Simulation summary

- aqueous oxidation of the Si-Si bond of SiF3-SiH2PH2 (a cluster model of phosphorus-doped silicon) by peracetic acid, 3 additional explicit water molecules, 1 M etchant, stepwise oxidation: PBE0-D3(BJ)/SMD//B3LYP-D4 (remark: this method missed its lab check) Gibbs free energy of the reactant complex relative to the separated reactants at 25 °C 30.1 kJ mol⁻¹, ΔG at 25 °C from the separated reactants to the first transition state (Si–O bond formation with hydrogen transfer) 34.1 kJ mol⁻¹, Gibbs free energy of the intermediate (adduct) relative to the separated reactants at 25 °C 20.4 kJ mol⁻¹, Gibbs free energy of TS2 relative to the free reactants at 25 °C (2 Si–O bonds form, Si–Si breaks and O–O breaks) 33.4 kJ mol⁻¹, Gibbs energy ΔG of the post-reactive complex relative to the reactants at infinite separation (25 °C) -494.3 kJ mol⁻¹
- aqueous reaction Si(NH₂)₂(OH)-NH₂ + H₂F₃⁻ (Si–N scission, SiN_x cluster model), 3 additional explicit water molecules, 1 M etchant, associative mechanism: ωB97M-V/C-PCM//B3LYP-D4 (remark: this method missed its lab check) Gibbs free energy of the reactant complex relative to the separated reactants at 25 °C 5.5 kJ mol⁻¹, Gibbs free energy change at 25 °C from the separated reactants to transition state 1 (Si-F bond-forming step) 30.0 kJ mol⁻¹, Gibbs energy change from the separated reactants to the first intermediate (adduct) at 25 °C -35.0 kJ mol⁻¹, Gibbs energy ΔG of the 2nd intermediate (addition complex) relative to the infinitely separated reactants at 25 °C -33.8 kJ mol⁻¹, Gibbs energy at 25 °C of the second transition state, where the silicon–nitrogen bond breaks, referenced to infinitely separated reactants -24.8 kJ mol⁻¹, Gibbs energy ΔG of the post-reactive complex relative to the reactants at infinite separation (25 °C) -85.0 kJ mol⁻¹
- the aqueous oxidation of the Si-H bond of SiH-H on an edge of a ten-atom cage cut from silicon and capped with H, as on a (100) face (a cluster model of silicon) by H2SO5, 3 further explicit waters, etchant at 1 mol/L, its parts already together, one-step oxidation: LC-ωPBE-D3(BJ)/SMD//B3LYP-D4 (remark: this method missed its lab check) Gibbs free energy of the reactant complex relative to the separated reactants at 25 °C 28.2 kJ mol⁻¹, ΔG‡ relative to separated reactants for Si-O bond formation, H-O bond formation, Si-H bond breaking, O-O bond breaking and H transfer, 25 °C 153.8 kJ mol⁻¹, Gibbs energy ΔG of the post-reactive complex relative to the reactants at infinite separation (25 °C) -410.6 kJ mol⁻¹
- Si–Si bond breaking by F⁻ attack on SiH₂(SiH₃)-SiH₃ in water (cluster model for Si), 4 additional explicit water molecules, 1 M etchant, associative mechanism: r2SCAN-D4/SMD//B3LYP-D4 (remark: this method missed its lab check) Gibbs free energy of the reactant complex relative to the separated reactants at 25 °C 29.5 kJ mol⁻¹, Gibbs free energy change at 25 °C from the separated reactants to transition state 1 (Si-F bond-forming step) 64.2 kJ mol⁻¹, Gibbs energy change from the separated reactants to the first intermediate (adduct) at 25 °C 51.1 kJ mol⁻¹, Gibbs energy of the second transition state relative to the separated reactants (Si-O forms and Si-Si breaks, 25 °C) 112.4 kJ/mol, free energy of intermediate 2, with the bond cleaved and a new group on the centre, relative to the isolated reactants at 25 °C 96.3 kJ mol⁻¹, ΔG‡ of TS3 (step with 2 H transfers) with respect to the separated reactants at 25 °C 97.9 kJ mol⁻¹
- Si(OH)₃-F + H₃O⁺(aq) (acid hydrolysis, Si–F cleavage), 1 M etchant, no further explicit water, associative path: PBE0-D3(BJ)/SMD//B3LYP-D4 (remark: this method missed its lab check; with so few waters the separated reactants lie too high, so the etchant seems too reactive) Gibbs free energy of the reactant complex relative to the separated reactants at 25 °C -0.9 kJ mol⁻¹, ΔG at 25 °C from the separated reactants to the first transition state (Si–O bond formation with hydrogen transfer) 53.2 kJ mol⁻¹, Gibbs free energy of the intermediate (adduct) relative to the separated reactants at 25 °C 29.5 kJ mol⁻¹, Gibbs energy of the Si–F cleavage/H-transfer transition state TS2 at 25 °C relative to the reactants at infinite separation 136.2 kJ mol⁻¹, Gibbs energy ΔG of the post-reactive complex relative to the reactants at infinite separation (25 °C) 79.1 kJ mol⁻¹
- the aqueous cleavage of the Zn-O bond of Zn(OH)(H2O)2-OGa(OH)2(H2O) (a cluster model of an oxide of In, Ga, Zn or Sn, such as IGZO or ITO) by H3PO4, 3 further explicit waters, etchant at 1 mol/L, a path on which the metal first binds the new group: PBE0-D3(BJ)/SMD//B3LYP-D4 (remark: this method missed its lab check; includes the metal's uptake of water; the metal may hold too few waters; forms with a further bridge, which can be much lower, were left out) Gibbs free energy of the reactant complex relative to the separated reactants at 25 °C -52.2 kJ mol⁻¹, Gibbs free energy change at 25 °C from the separated reactants to transition state 1 (Zn-O bond-forming step) -42.8 kJ mol⁻¹, relative Gibbs energy ΔG of the intermediate (bond uncleaved, incoming non-water group bound to the metal, 25 °C, separated reactants as zero) -69.6 kJ mol⁻¹
- rupture of the Si–N linkage of Si(OH)₃–NHSiH₃ (a molecular model of silicon nitride) on reaction with the F⁻ ion in water, 6 additional explicit water molecules, 1 M etchant, associative mechanism: ωB97M-V/C-PCM//B3LYP-D4 (remark: this method missed its lab check) Gibbs free energy of the reactant complex relative to the separated reactants at 25 °C 0.5 kJ mol⁻¹, Gibbs free energy change at 25 °C from the separated reactants to transition state 1 (Si-F bond-forming step) 31.7 kJ mol⁻¹, Gibbs energy change from the separated reactants to the first intermediate (adduct) at 25 °C 18.2 kJ mol⁻¹, Gibbs free energy of the second transition state (H transfer) relative to the separated reactants at 25 °C 47.2 kJ mol⁻¹, Gibbs energy ΔG of the 2nd intermediate (addition complex) relative to the infinitely separated reactants at 25 °C 38.3 kJ mol⁻¹, Gibbs free energy of the third intermediate (adduct) relative to the separated reactants at 25 °C 32.5 kJ mol⁻¹
- the aqueous cleavage of the Ga-P bond of Ga(OH)2(H2O)-PH2 (a cluster model of GaP) by HF, 3 further explicit waters, etchant at 1 mol/L, direct path with no adduct: ωB97M-V/SMD//B3LYP-D4 (remark: this method missed its lab check; includes the metal's uptake of water; the metal may hold too few waters) Gibbs free energy of the reactant complex relative to the separated reactants at 25 °C -11.1 kJ mol⁻¹, G(TS1) − G(separated reactants) for H transfer at 25 °C 43.5 kJ mol⁻¹, G(intermediate) − G(separated reactants) at 25 °C (bond intact, no new metal-bound group other than water) 7.6 kJ mol⁻¹, Gibbs energy of the second transition state relative to the separated reactants (Ga-F forms, Ga-P breaks and H transfer, 25 °C) 34.7 kJ/mol, Gibbs energy ΔG of the post-reactive complex relative to the reactants at infinite separation (25 °C) -30.6 kJ mol⁻¹
- the aqueous cleavage of the Si-O bond of Si(OH)3-OSi(NH2)3 (a cluster model of silicon oxynitride) by HF with H3O⁺, 3 further explicit waters, etchant at 1 mol/L, its parts already together, associative path: r2SCAN-D4/SMD//B3LYP-D4 (remark: this method missed its lab check) Gibbs free energy of the reactant complex relative to the separated reactants at 25 °C -39.7 kJ mol⁻¹, Gibbs free energy change at 25 °C from the separated reactants to transition state 1 (Si-F bond-forming step) -4.9 kJ mol⁻¹, Gibbs free energy of the intermediate (adduct) relative to the separated reactants at 25 °C -35.3 kJ mol⁻¹, Gibbs energy of the Si–O cleavage/H-transfer transition state TS2 at 25 °C relative to the reactants at infinite separation -14.5 kJ mol⁻¹, Gibbs energy ΔG of the post-reactive complex relative to the reactants at infinite separation (25 °C) -47.3 kJ mol⁻¹
- aqueous-phase rupture of the Ta–O linkage in TaO(OH)₂-OTaO(OH)₂, a cluster mimicking Ta₂O₅, by HF₂⁻ in the presence of NH₄⁺, 1 M pre-complexed etchant, +3 explicit H2O, new metal-ligand bond forms first: PBE0-D3(BJ)/SMD//B3LYP-D4 (remark: this method missed its lab check; includes the metal's uptake of water; the metal may hold too few waters; forms with a further bridge, which can be much lower, were left out) Gibbs free energy of the reactant complex relative to the separated reactants at 25 °C -55.8 kJ mol⁻¹, free energy of intermediate 1 (bond not yet cleaved, new ligand other than water bound to the metal) at 25 °C with respect to the separated reactants -105.2 kJ mol⁻¹, ΔG‡ of TS3 (step with 2 H transfers) with respect to the separated reactants at 25 °C -80.8 kJ mol⁻¹, Gibbs energy ΔG of the post-reactive complex relative to the reactants at infinite separation (25 °C) -100.8 kJ mol⁻¹
- ScCl₂(H₂O)–OSc(OH)₂(H₂O) + H2O (aqueous Sc–O cleavage, Sc₂O₃ cluster model), hydrolysis in pure H₂O, 3 explicit waters in addition to the reactants: LC-ωPBE-D3(BJ)/SMD//B3LYP-D4 (remark: this method missed its lab check; includes the metal's uptake of water; the metal may hold too few waters; forms with a further bridge, which can be much lower, were left out) Gibbs free energy of the reactant complex relative to the separated reactants at 25 °C -103.4 kJ mol⁻¹, ΔG_TS relative to the free reactants for Sc–O bond scission at 25 °C -46.8 kJ mol⁻¹, Gibbs energy ΔG of the post-reactive complex relative to the reactants at infinite separation (25 °C) -67.1 kJ mol⁻¹
- the aqueous cleavage of the Si-O bond of Si(OH)2F-OSi(OH)3 (a cluster model of SiO2) by acid hydrolysis with H3O⁺, 1 further explicit water, etchant at 1 mol/L, associative path: ωB97M-V/SMD//B3LYP-D4 (remark: this method missed its lab check; with so few waters the separated reactants lie too high, so the etchant seems too reactive) Gibbs free energy of the reactant complex relative to the separated reactants at 25 °C 29.3 kJ mol⁻¹, Gibbs free energy change at 25 °C from the separated reactants to transition state 1 (Si-O bond-forming step) 60.5 kJ mol⁻¹, Gibbs energy change from the separated reactants to the first intermediate (adduct) at 25 °C 59.4 kJ mol⁻¹, Gibbs free energy of the second transition state (H transfer) relative to the separated reactants at 25 °C 88.7 kJ mol⁻¹, Gibbs energy ΔG of the 2nd intermediate (addition complex) relative to the infinitely separated reactants at 25 °C 86.9 kJ mol⁻¹, Gibbs free energy of TS3 (H transfer) relative to the separated reactants at 25 °C 88.8 kJ mol⁻¹